molybdenum ditelluride (001) (P2₁/m) grown on hafnium oxide (110) (Pca2₁) by r2SCAN+rVV10 → smallest cross-interface atomic separation 3.00 angstrom, interface dipole potential -0.171 eV
R-3m Bi4Se3(0001) on Im-3m W(110), fit 3 by r2SCAN+rVV10 → work of separation 2.52 J/m², smallest cross-interface atomic separation 2.49 angstrom, work function difference (Bi₄Se₃ minus W) 0.150 eV
P63/mmc Ti(0001) on Pm-3m NdB6(111) by r2SCAN+rVV10 → work of separation 4.23 J/m², smallest cross-interface atomic separation 2.39 angstrom, work function difference (Ti minus NdB₆) 0.586 eV
cobalt monosilicide (100) (P2₁3) grown on tungsten carbide (10-10) (P-6m2), lattice match 2 by r2SCAN+rVV10 → work of separation 3.56 J/m², smallest cross-interface atomic separation 1.82 angstrom, work function difference (CoSi minus WC) -0.916 eV
beryllium telluride (110) (F-43m) grown on cadmium sulfide (11-20) (P6₃mc) by r2SCAN+rVV10 → work of separation 0.541 J/m², smallest cross-interface atomic separation 2.02 angstrom, interface dipole potential 0.0464 eV
P21/c Co2Al9(011) on Fm-3m Au(110), fit 4 by r2SCAN+rVV10 → work of separation 3.10 J/m², smallest cross-interface atomic separation 2.42 angstrom, work function difference (Co₂Al₉ minus Au) -0.905 eV
chromia(0001) (R-3c)/alumina(0001) (R-3c) junction by r2SCAN+rVV10 with HSE06 band edges → band offset VBM(Cr₂O₃) − VBM(Al₂O₃) 1.35 eV, band offset CBM(Cr₂O₃) − CBM(Al₂O₃) -2.30 eV
NbIr(110) (P4/mmm) grown on LaRh₂(111) (Fd-3m) by r2SCAN+rVV10 → work of separation 3.47 J/m², smallest cross-interface atomic separation 2.44 angstrom, work function difference (NbIr minus LaRh₂) 1.46 eV
TaSi2 on CdSe(000-1) by r2SCAN with HSE06 band edges (remark: this method failed a lab check: a barrier's change between two contacts on one III–V crystal; this method failed a lab check: a barrier's change between two nitrides or other such compounds on Si or Ge) → n-type barrier height -0.113 eV, p-type barrier height 1.53 eV
boron nitride (110) (F-43m) grown on indium monoselenide (0001) (P-6m2) by r2SCAN+rVV10 → work of separation 0.335 J/m², smallest cross-interface atomic separation 3.26 angstrom, interface dipole potential 0.131 eV
niobium(110) (Im-3m) grown on Ti₃Se₄(11-20) (P6₃/m) by r2SCAN+rVV10 → work of separation 2.11 J/m², smallest cross-interface atomic separation 2.53 angstrom, work function difference (Nb minus Ti₃Se₄) 0.241 eV
Pt₃Si(10-1) (C2/m) grown on tantalum nitride (100) (Fm-3m) by r2SCAN+rVV10 → work of separation 2.64 J/m², smallest cross-interface atomic separation 2.47 angstrom, work function difference (Pt₃Si minus TaN) 2.09 eV